Calculated properties

DFT-LDA predicts that Bi4 Br2 O6 Sr1 (I4/mmm) has a DOS near E_F (about ±0.4 eV) of 0.163 states/eV per atom.
GFN1-xTB (tight binding) predicts that C6 Ge5 Si3 (Cm) (+2% isotropic strain within the (001) plane) has a DOS near E_F (about ±0.4 eV) of 0.071 states/eV per atom.
HSE03 gives Ag1 Cr2 Ni1 (P4/mmm) (with the lattice vectors of Cr2NiCu) a DOS near E_F (about ±0.4 eV) of 0.747 states/eV per atom and a largest on-site spin moment of 3.165 μB.
DFT (PBEsol) predicts that C1 Fe1 Y2 (Immm) (alternating spin-up and spin-down (110) planes) has a DOS near E_F (about ±0.4 eV) of 0.848 states/eV per atom, a largest on-site spin moment of 1.235 μB and an energy difference E − E(FM start) of -8.21 meV per Fe atom.
DFT (r2SCAN) predicts that Cd12 V1 (Im-3) has a DOS near E_F (about ±0.4 eV) of 0.427 states/eV per atom, a near-E_F spin polarization of 12.37 % and a largest on-site spin moment of 2.576 μB.
OFR2 gives ZrNbW4Cr2N4 (I4mm) (+2.4% uniaxial strain along [001], other dimensions held) a DOS near E_F (about ±0.4 eV) of 0.383 states/eV per atom.
OFR2 gives Al1 Ga1 In2 Sc8 (Imm2) a DOS near E_F (about ±0.4 eV) of 1.112 states/eV per atom.
DFT (r2SCAN) gives Hf1 In2 Pd12 Zr1 (I4/mmm) a DOS near E_F (about ±0.4 eV) of 0.365 states/eV per atom, a G_Hill of 70.77 GPa, a Young's modulus (Voigt–Reuss–Hill average) of 186.8 GPa, a single-crystal elastic constant C11 of 280.1 GPa, a single-crystal elastic constant C12 of 99.77 GPa and a single-crystal elastic constant C13 of 139.7 GPa.
DFT (r2SCAN) gives Mo2As2P (Imm2) (Imm2 order with 30% unlike pairs) a DOS near E_F (about ±0.4 eV) of 0.247 states/eV per atom.
DFT (r2SCAN) gives S1 Ta1 Te1 (F-43m) a DOS near E_F (about ±0.4 eV) of 0.718 states/eV per atom.
DFT (PBEsol) predicts that Ge3 Mo1 Nb4 (I4/mcm) has a DOS near E_F (about ±0.4 eV) of 0.581 states/eV per atom, a G_Hill of 108.5 GPa, a Young's modulus (Voigt–Reuss–Hill average) of 276.7 GPa, a single-crystal elastic constant C11 of 380.6 GPa, a single-crystal elastic constant C12 of 141.7 GPa and a single-crystal elastic constant C13 of 111.2 GPa.
HSE12 predicts that Rh1 Sn2 (Cmce) (biaxially strained by +2% in the (010) plane, cell otherwise fixed) has a DOS near E_F (about ±0.4 eV) of 0.278 states/eV per atom, a strain energy of 13.13 meV/atom and a direction-averaged in-plane stress σ_ip (positive for tension) of 5.067 GPa.